Simulation summary

Compound & Space group & Case & Method & Result \\
\hline
cesium hexachlorotechnetate(IV) & #225 & - & r²SCAN & critical tensile strain ε$_{c}$ at peak stress 80 %; σ$_{ideal}$ for tension along a cube edge 4.10 GPa \\
SrZn$_{2}$As$_{2}$ & #164 & - & r²SCAN & shear modulus G 38 GPa; elastic modulus 95 GPa \\
KCuZnTe$_{2}$ & #119 & - & r²SCAN+rVV10 & atomic volume 26.5 Å^3/atom \\
Bi$_{4}$V$_{2}$O$_{11}$ & #14 & - & r²SCAN+U & bulk modulus B$_{0}$ 49 GPa \\
Mn$_{2}$Fe$_{3}$Ga$_{3}$ & #47 & - & r²SCAN+DMFT at 600 K with a fixed double counting, paramagnetic & DMFT gap in the paramagnetic phase 0.0 eV; max. local √⟨m_z²⟩ (DMFT) 3.06 μB; largest persistent on-site moment along one axis in the paramagnetic DMFT solution 2.63 μB \\
C15 TaV$_{2}$ & #227 & (210) slab & r²SCAN & E$_{surf}$ 2.99 J m⁻² \\
RuN & F-43m & (110) surface & r²SCAN & E$_{surf}$ 1.06 J m⁻² \\
Mn$_{3}$Fe$_{2}$Si$_{3}$ & #193 & - & r²SCAN & maximum local magnetic moment 3.21 μB; μ_0M_s 1.55 T; abs(P(E$_{F}$)) 22 %; E(lowest non-FM order) − E(FM) 18 meV per magnetic atom \\
Ti2Fe4Al3 & P-3m1 & - & r²SCAN+DMFT at 600 K with a fixed double counting, paramagnetic & DMFT gap in the paramagnetic phase 0.0 eV; effective mass enhancement from dynamical mean-field theory 1.40; coefficient of the T-linear electronic heat capacity per formula unit in DMFT 9.4 mJ/(mol K²); max. local √⟨m_z²⟩ (DMFT) 1.67 μB; largest persistent on-site moment along one axis in the paramagnetic DMFT solution 0.20 μB \\
CuGe$_{2}$P$_{3}$ & #9 & (13$\bar{3}$) slab & r²SCAN & E$_{surf}$ 0.91 J m⁻² \\
Mg4CdSe5 & R3m & - & HSE & atomic volume 26.9 Å^3/atom \\
Cr3RhN & Pm-3m & - & PBEsol+DMFT at 600 K with a fixed double counting & DMFT magnetic-ion character of the band-edge states (lesser of the two edge values, 0 if there is no gap or a broad band defines it) 0.00 % \\